Computed values

Formula & Space group & System & Method & Remark & Result \\
\hline
trigonal Zr$_3$Nb$_2$HfC$_3$N$_3$ & P31m, #157 & - & DFT (PBE) & - & volumetric mass density 8.287 g/cm³; mean nearest-neighbor separation 2.254 angstrom; unit-cell parameter a 5.495 angstrom; c-axis length 5.488 angstrom; mean separation ⟨d⟩ between hafnium and its 6 closest neighbors 2.286 angstrom; mean separation ⟨d⟩ between niobium and its 6 closest neighbors 2.254 angstrom \\
TaNbN2 & P-6m2 & (11-20) surface, 8.8 Å film & PET-OMAD-S (machine-learned potential) & - & E$_{surf}$ 2.92 J/m2 \\
monoclinic AlYSc$_2$Si$_4$O$_{14}$ & C2, #5 & - & SevenNet-l3i5+D3(BJ) (machine-learned potential) & - & volume per atom 11.5 Å^3/atom \\
cubic Sc$_4$ZnMgS$_8$ & F$\bar{4}$3m, #216 & - & PBE0 & doubtful: it includes the strain energy of another functional's geometry & alloy formation enthalpy from the Fd$\bar{3}$m parent compounds MgSc$_2$S$_4$ and ZnSc$_2$S$_4$ 1.296 meV per atom \\